First-principles data

Formula; Symmetry; Case; Method; Remark; Result; experiment
ordered Hf1.5Ti0.5CN; R3m; -; r²SCAN; -; "cell length a 3.195 angstrom; lattice parameter c 31.18 angstrom"; -
ordered Sn0.25Si0.25Ge0.5; P3m1; with +2% equibiaxial strain applied parallel to (0001); LDA; -; "cell length a 4.146 angstrom; lattice parameter c 6.699 angstrom"; -
lithium hydride; Fm-3m; -; PBEsol; doubtful; cell length a 3.981 angstrom; a = 4.1 Å
HfTi2N3; P-3m1; Se substituting for N (next to 3 Hf and 3 Ti), 16.7% Se; PBEsol; -; "cell length a 3.109 angstrom; lattice parameter c 7.991 angstrom; mean dopant-site bond length (CN = 6) 2.685 angstrom; relative change in volume per atom 11.22 %"; -
ordered Mg0.125Zn0.875O; Pm; Cu_Zn (site 7 of 7), 7.14% Cu doping; PBE; -; "cell length a 7.758 angstrom; unit-cell edge length b 3.289 angstrom; lattice parameter c 7.767 angstrom; mean dopant-site bond length (CN = 4) 2.013 angstrom; relative change in volume per atom -0.149 %"; -
Al3As2Sb; Imm2; -; PBEsol; -; "cell length a 4.131 angstrom; unit-cell edge length b 12.39 angstrom; lattice parameter c 5.838 angstrom"; -
ordered In0.75Ga0.25Se0.75S0.25; P3m1; Sb_Se (site 1 of 3), 1 out of 12; PBE+D3(BJ); -; "cell length a 3.926 angstrom; lattice parameter c 16.66 angstrom; mean dopant-site bond length (CN = 3) 2.829 angstrom; relative change in volume per atom 0.858 %"; -
ordered Ge0.6Si0.4; Cm; -; LDA; -; "cell length a 20.33 angstrom; unit-cell edge length b 3.917 angstrom; lattice parameter c 5.532 angstrom; density ρ 4.295 g/cm^3; average nearest-neighbor distance ⟨dNN⟩ 2.376 angstrom; conventional unit cell angle β 105.8 degrees"; -
Al3P2As; Imm2; S_As, 11.1% S doping; r²SCAN; -; "cell length a 3.901 angstrom; unit-cell edge length b 11.71 angstrom; lattice parameter c 5.538 angstrom; mean dopant-site bond length (CN = 4) 2.456 angstrom; relative change in volume per atom -0.733 %"; -
Al6As3SbP2; Cm; -; PBEsol; -; "cell length a 6.962 angstrom; unit-cell edge length b 12.07 angstrom; lattice parameter c 6.958 angstrom; density ρ 3.435 g/cm^3; average nearest-neighbor distance ⟨dNN⟩ 2.424 angstrom; conventional unit cell angle β 109.4 degrees"; -
BaSnHf2O6; Amm2; -; PBE; -; "cell length a 8.332 angstrom; unit-cell edge length b 5.894 angstrom; lattice parameter c 5.984 angstrom; density ρ 8.014 g/cm^3; average nearest-neighbor distance ⟨dNN⟩ 2.150 angstrom; average nearest-neighbor distance for tin atoms 2.198 angstrom"; -
ordered Mg0.25Cd0.75; Pm-3m; -; PBE; -; "cell length a 4.456 angstrom; density ρ 6.787 g/cm^3; average nearest-neighbor distance ⟨dNN⟩ 3.151 angstrom; minimum interatomic distance 3.151 angstrom"; -